{"compound": "Cs2SrTe2", "space_group": "Ibam, no. 72", "method": "r²SCAN", "volume [Å³/atom]": 55}